DFT results

Crystal	Space group	Method	Result
Sr₂LaCu₃O₇	Pmmm, orthorhombic	r²SCAN	electron occupation of the 5d subshell per lanthanum atom 1.2; DOS-weighted average of E − EF over occupied La 5d states -3.54 eV; electron occupation of the 4f subshell per lanthanum atom 0.3; DOS-weighted average of E − EF over occupied La 4f states -2.26 eV; electron occupation of the 3d subshell per copper atom 9.2; DOS-weighted average of E − EF over occupied Cu 3d states -2.87 eV
CsTcO₄	Pnma, orthorhombic	r²SCAN	shear elastic modulus 7.3 GPa; modulus of elasticity in tension 19.1 GPa; Poisson's ratio 0.30; density ρ 4.02 g cm⁻³; inverse volume compressibility 15.6 GPa; AU 0.55
Ca₂CdO₃	Immm, orthorhombic	r²SCAN	minimum Ca–O interatomic distance 2.37 Å; minimum Cd–O interatomic distance 2.38 Å
VF₄	Cmmm, orthorhombic	r2SCAN+U+rVV10	mean atoms-in-molecules (AIM) basin volume for V 6.8 Å3; mean atoms-in-molecules (AIM) basin volume for F 13.7 Å3